Computed values

PBEsol run on individual molybdenum atom adsorbed on the (100) surface of copper under an equibiaxial compressive strain of 3% (remark: the same calculation in r2SCAN+rVV10 missed its lab check on metal adatoms) finished: adsorption energy referenced to the isolated gas-phase atom (negative if bound) = -3.129 eV